{"formula": "alpha-germanium selenide", "case": "2D sheet, number of layers: 2", "xc": "rev-vdW-DF2", "mean distance to the nearest neighbour [Å]": 2.557, "height between the outermost atoms [Å]": 8.144, "mean spacing of the layers [Å]": 5.554}
{"formula": "perovskite cadmium metastannate (001)", "case": "film thickness 11.1 Å", "xc": "PBE", "mean distance to the nearest neighbour [Å]": 2.112, "distance between the film's outermost nuclei [Å]": 10.14, "shortest distance between two atoms [Å]": 1.998}
{"formula": "CaZrSi2 (010)", "sg": "Amm2, no. 38", "case": "film thickness 8.2 Å", "xc": "PBE", "mean distance to the nearest neighbour [Å]": 2.640, "distance between the film's outermost nuclei [Å]": 6.841, "shortest distance between two atoms [Å]": 2.392}
{"formula": "VNiSi (110)", "sg": "F-43m, no. 216", "case": "film thickness 5.8 Å", "xc": "PBE", "mean distance to the nearest neighbour [Å]": 2.317, "distance between the film's outermost nuclei [Å]": 3.956, "shortest distance between two atoms [Å]": 2.290}
{"formula": "white tin (tin)", "case": "(110) slab, film thickness 6.2 Å", "xc": "PBEsol", "mean distance to the nearest neighbour [Å]": 2.972, "distance between the film's outermost nuclei [Å]": 3.993, "shortest distance between two atoms [Å]": 2.972}
{"formula": "AlCu", "sg": "P4/mmm", "case": "(101) surface, 10.7 Å film", "xc": "PBEsol", "mean distance to the nearest neighbour [Å]": 2.559, "distance between the film's outermost nuclei [Å]": 8.746, "shortest distance between two atoms [Å]": 2.546}
{"formula": "ordered GaAs0.8Sb0.2 (100)", "sg": "Imm2, no. 44", "case": "film thickness 8.2 Å", "xc": "PBEsol", "mean distance to the nearest neighbour [Å]": 2.469, "distance between the film's outermost nuclei [Å]": 7.085, "shortest distance between two atoms [Å]": 2.441}
{"formula": "Sn2Si2S4TeSe3", "case": "2D sheet", "xc": "PBE", "mean distance to the nearest neighbour [Å]": 2.465, "height between the outermost atoms [Å]": 3.262, "lattice constant a [Å]": 7.097, "lattice constant b [Å]": 12.85, "mean distance from Se to its 3 nearest neighbours [Å]": 2.597, "mean distance from Te to its 3 nearest neighbours [Å]": 2.826}
{"formula": "tantalum iridium telluride", "sg": "Pmn2_1, no. 31", "case": "2D sheet, 1-layer slab", "xc": "r²SCAN+D3(BJ)", "mean distance to the nearest neighbour [Å]": 2.694, "height between the outermost atoms [Å]": 4.001, "lattice constant a [Å]": 3.778, "lattice constant b [Å]": 12.53}
{"formula": "trigonal tellurium (0001)", "sg": "P3_121, no. 152", "case": "film thickness 10.0 Å", "xc": "LDA", "mean distance to the nearest neighbour [Å]": 2.793, "distance between the film's outermost nuclei [Å]": 7.206, "shortest distance between two atoms [Å]": 2.721}
{"formula": "ordered PtGe0.5Si0.5 (010)", "sg": "P2_1/m, no. 11", "case": "film thickness 5.5 Å", "xc": "PBEsol", "mean distance to the nearest neighbour [Å]": 2.403, "distance between the film's outermost nuclei [Å]": 3.838, "shortest distance between two atoms [Å]": 2.354}
{"formula": "monoclinic As2Se3", "sg": "P21/c", "case": "sheet, 3 layers", "xc": "r²SCAN+D3(BJ)", "mean distance to the nearest neighbour [Å]": 2.402, "height between the outermost atoms [Å]": 13.10, "mean spacing of the layers [Å]": 5.021}
{"formula": "tin dioxide", "sg": "P6_3mc, no. 186", "case": "2D sheet, 1-layer slab", "xc": "r²SCAN+D3(BJ)", "mean distance to the nearest neighbour [Å]": 2.095, "height between the outermost atoms [Å]": 1.992, "lattice constant a [Å]": 3.192}
{"formula": "Ga4AlN3P2", "sg": "R3m", "case": "(11-20) surface, 5.1 Å film", "xc": "PBEsol", "mean distance to the nearest neighbour [Å]": 2.009, "distance between the film's outermost nuclei [Å]": 4.458, "shortest distance between two atoms [Å]": 1.816}
{"formula": "ordered Hf0.5Ti0.5N (11-20)", "sg": "P-6m2, no. 187", "case": "film thickness 7.6 Å", "xc": "PBEsol", "mean distance to the nearest neighbour [Å]": 2.064, "distance between the film's outermost nuclei [Å]": 6.100, "shortest distance between two atoms [Å]": 1.953}
{"formula": "Sb2Te3", "sg": "Pnma", "case": "sheet, 3 layers", "xc": "PBE+D3(BJ)", "mean distance to the nearest neighbour [Å]": 2.906, "height between the outermost atoms [Å]": 18.75, "mean spacing of the layers [Å]": 6.463}
{"formula": "Ag5In3 (11-20)", "sg": "P-3m1, no. 164", "case": "film thickness 6.2 Å", "xc": "PBE", "mean distance to the nearest neighbour [Å]": 2.902, "distance between the film's outermost nuclei [Å]": 5.467, "shortest distance between two atoms [Å]": 2.809}
{"formula": "Si2CGe (010)", "sg": "Cm, no. 8", "case": "film thickness 8.5 Å", "xc": "PBEsol", "mean distance to the nearest neighbour [Å]": 1.988, "distance between the film's outermost nuclei [Å]": 8.213, "shortest distance between two atoms [Å]": 1.781}
{"formula": "MgZnTe2", "sg": "Pmc21", "case": "(110) surface, 7.8 Å film", "xc": "PBE", "mean distance to the nearest neighbour [Å]": 2.650, "distance between the film's outermost nuclei [Å]": 5.691, "shortest distance between two atoms [Å]": 2.556}
{"formula": "beta-platinum(II) iodide (001)", "case": "film thickness 13.4 Å", "xc": "PBEsol", "mean distance to the nearest neighbour [Å]": 2.597, "distance between the film's outermost nuclei [Å]": 13.41, "shortest distance between two atoms [Å]": 2.579}
{"formula": "SnGeSTe (11-20)", "sg": "R3m, no. 160", "case": "film thickness 4.1 Å", "xc": "PBEsol", "mean distance to the nearest neighbour [Å]": 2.558, "distance between the film's outermost nuclei [Å]": 2.036, "shortest distance between two atoms [Å]": 2.407}
{"formula": "NiFe (11-20)", "sg": "P-6m2, no. 187", "case": "film thickness 6.3 Å", "xc": "PBE", "mean distance to the nearest neighbour [Å]": 2.442, "distance between the film's outermost nuclei [Å]": 4.967, "shortest distance between two atoms [Å]": 2.433}
{"formula": "SrPb (010)", "sg": "Cmcm, no. 63", "case": "film thickness 6.2 Å", "xc": "PBE", "mean distance to the nearest neighbour [Å]": 3.358, "distance between the film's outermost nuclei [Å]": 3.086, "shortest distance between two atoms [Å]": 3.205}
{"formula": "Al2NP (11-20)", "sg": "R-3m, no. 166", "case": "film thickness 4.7 Å", "xc": "PBEsol", "mean distance to the nearest neighbour [Å]": 2.083, "distance between the film's outermost nuclei [Å]": 3.469, "shortest distance between two atoms [Å]": 1.904}